When a neutral As-on-P antisite defect (As_P) in CuAu-ordered Ga2PAs (32-atom cell, from the pure elements) is calculated with SevenNet-l3i5 (machine-learned potential), the defect formation energy is 0.14 eV.
We ran HSE on cubic perovskite potassium zinc trifluoride in #221 and found that its calculated energy gap is 6.06 eV.
When As substituting for S (site 3 of 3) in SnSSe in P3m1 (1 in 12) is calculated with DFT-LDA (remark: doubtful: it includes the strain energy of another functional's geometry), the substitution energy is 1.77 eV.
We ran GGA-PBE on neutral C at an interstitial site (C_i) in niobium sulfide Nb3S4 in #176 (28-atom cell) and found that its maximum atomic displacement in the host lattice is 0.925 Å.
When As substituting for S (next to 2 Nb and 1 W) in VW2NbS8 in Pmm2 (12.5% As) is calculated with optB88-vdW (remark: doubtful: the average over energy may be far from the value at the Fermi level itself, and can even change the other way), the density of states N(E) averaged over approximately E_F ± 0.4 eV is 0.497 states/eV per atom.
When a (001) slab of zabuyelite (dilithium carbonate) (5.8 Å film) is calculated with RPBE, the CBM depth below vacuum is 1.01 eV.
When As at the Se position (As_Se) (site 4 of 10) in Cd8Zn3HgS2Se10 in #1 (1 in 10) is calculated with r²SCAN (remark: doubtful), the net spin magnetization integrated over the cell is 0.227 Bohr magnetons and the largest on-site spin moment is 0.053 Bohr magnetons.
We ran PBE+D3(BJ) on a (110) slab of magnesium zinc oxide Mg3ZnO4 in #123 (8.5 Å film) (remark: doubtful: it includes the strain energy of another functional's geometry) and found that its surface energy is 1.41 J/m^2.
When the zirconium titanium silicide ZrTiSi4 in #59 is calculated with LDA (VWN), the calculated energy gap is 0.00 eV.
We ran MACE-MPA-0 (machine-learned potential) on a neutral Ni vacancy (next to 3 Au, 2 Bi, 3 In and 3 Ni) in Ni2AuInBi in P3m1 (30-atom cell, from the pure elements) and found that its defect formation energy is -0.21 eV.
We ran GGA-PBE on a (10-10) slab of Cu-Ti-Sn compound CuTiSn in #186 (11.5 Å film) and found that its E_vac − E_F is 4.50 eV.
When B20 NiSi in P213 is calculated with WC, the density of states N(E) averaged over approximately E_F ± 0.2 eV is 0.346 states/eV per atom.